DFT results

Q: What does r2SCAN give for Ti3O4 in Fd-3m?
A: The formation energy from the elements is -2.92 eV per atom.

Q: What does r²SCAN+D4 give for La2TeI4 in C2/c (NM calculation)?
A: The formation energy from the elements is -1.78 eV per atom.

Task: estimate the evGW0 result for rock-salt SrO.
Answer: calculated band gap 5.74 eV
In the lab, it shows a band gap of 6.0 eV (NaCl type, approximate).

Q: What does r²SCAN+D4 give for Au3AsI in R-3m?
A: The magnetic moment is 0.00 μB per atom.

Q: What does PBE give for ZrTa6Nb2S in P4/nmm (NM calculation)?
A: The formation energy from the elements is -0.28 eV per atom.

Task: estimate the r2SCAN result for LiCoO2 in C2/m.
Answer: magnetic moment 0.25 μB per atom

Q: What does r2SCAN give for LiMoF4 in P2/c?
A: The volumetric mass density is 4.60 g/cm3 and the atomisation energy per atom is 4.57 eV per atom.

Q: What does r²SCAN+rVV10 give for CsRbCu2Cl6 in P2/c?
A: The magnetic moment is 0.00 μB per atom.

Q: What does r²SCAN+U give for MgV3O4 in Pmmm?
A: The magnetic moment is 0.00 μB per atom.

Q: What does HSE06 give for Zr3Pt3Sb4 in I-43d?
A: The calculated smallest direct gap is 1.37 eV.

Task: estimate the r2SCAN result for Be2NiS3 in P42/mmc.
Answer: volume per atom 14.8 Å3/atom

Task: estimate the r2SCAN result for RbFeGaAs2 in I-4m2.
Answer: max. atomic moment 3.01 μ_B, net magnetization 0.00 T, unsigned degree of spin polarisation at EF 0.0 % and magnetic energy difference ΔE = E_other − EFM (lowest-energy other order) -123 meV per magnetic atom

Q: What does PBE give for BaMgAg in Pnma?
A: The calculated band gap is 0.00 eV.

Task: estimate the HSE06+D3 result for Hg4CdO5 in Imm2.
Answer: formation energy from the elements -0.41 eV per atom

Task: estimate the GW (G0W0@r²SCAN) result for GaSeBr in Pnnm (start: r²SCAN).
Answer: calculated band gap 3.91 eV

Task: estimate the r2SCAN result for V2CoB6 in P6/mmm.
Answer: volume per atom 7.5 Å3/atom

Q: What does r²SCAN+rVV10 give for La3Bi5Se12 in Cm?
A: The volumetric mass density is 6.51 g/cm3, the decomposition energy ΔEd (compound minus competing phases) is 75 meV/atom and the atomisation energy per atom is 3.98 eV per atom.

Q: What does HSE06 give for CsAlO2 in Fd-3m?
A: The magnetic moment is 0.00 μB per atom.

Q: What does r2SCAN give for CsInSn2Se6 in P1?
A: The magnetic moment is 0.00 μB per atom.

Task: estimate the r2SCAN result for K3CuC4 in P42/mcm.
Answer: formation energy from the elements 0.23 eV per atom

Q: What does r2SCAN give for K2IrTlH6 in Fm-3m?
A: The formation energy from the elements is -0.33 eV per atom.

Q: What does PBE give for Na2SO4 in I-42m?
A: The formation energy from the elements is -1.79 eV per atom.
In experiments on Na2SO4 (II), the formation enthalpy is -330.9 kcal/mol (298 K).

Q: What does PBE give for Rb2PtBr2Cl4 in I4/mmm?
A: The formation energy from the elements is -1.20 eV per atom.

Q: What does r2SCAN give for Li3Mg2Hg2 in R-3m?
A: The magnetic moment is 0.00 μB per atom.

Q: What does r2SCAN give for Rb2LiScBr6 in Fm-3m?
A: The magnetic moment is 0.00 μB per atom.

Q: What does r2SCAN give for Ba3Nb4O12 in P4mm?
A: The magnetic moment is 0.00 μB per atom.

Q: What does r2SCAN give for ZrIrH in Cmcm?
A: The formation energy from the elements is -0.66 eV per atom.

Task: estimate the r2SCAN result for Rh2ZrIn in Fm-3m (NM calculation).
Answer: volumetric mass density 10.10 g/cm3, atomisation energy per atom 5.57 eV per atom and total DOS at the Fermi energy 0.98 per eV per atom

Task: estimate the PBEsol+DMFT at 600 K result for FeOCl in Pmmn (double counting: following, kelvin: 600).
Answer: magnetic-ion contribution to the states at the poorer edge of that gap 43 %

Q: What does r²SCAN+rVV10 give for SrLaO2Cl in Cmcm?
A: The calculated smallest direct gap is 3.73 eV.

Q: What does HSE06 give for Ba3Fe2O7 in Cmce?
A: The volumetric mass density is 6.24 g/cm3.

Task: estimate the r2SCAN result for Mg2AlSi2N5 in Cc.
Answer: volume per atom 10.5 Å3/atom